1. AgCuSb (silver copper antimonide) (F4̄3m): r²SCAN-L cell volume per atom 19.9 Å^3/atom
2. WOBr₂I₂ (C2/m): r²SCAN+rVV10 cell volume per atom 28.3 Å^3/atom